| formula | space group | case | theory | remark | result | experimental value |
|---|---|---|---|---|---|---|
| GaAl₄N₅ | Immm, #71 | [010] axis strained uniaxially by +1.5% | r2SCAN meta-GGA | without LO-TO splitting | highest Γ-point phonon frequency 808 cm-1 | - |
| Fr₃CsCuBr₃ | Amm2, #38 | - | DFT (PBEsol) | - | volume 48 Å3/atom | - |
| AgCd2InO4 | I-42m | - | DFT-LDA | - | elastic modulus C44 6.76 GPa; Poisson's ratio (Hill) 0.481 | - |
| GeTe | P3m1 | - | TASK | - | calculated band-gap energy 0.2 eV | GeTe (amorphous): optical gap 0.7 eV (298 K, Tauc extrapolation, optical absorption) |